{"compound": "VMo₂CrO₆", "space_group": "R3", "system": "at 4 GPa", "method": "HSE06", "computed band gap E_g [eV]": 0.00}
{"compound": "CaZr2SeO8", "space_group": "Cmmm", "method": "MS-B86bl", "formation energy from the elements [eV/atom]": -2.23}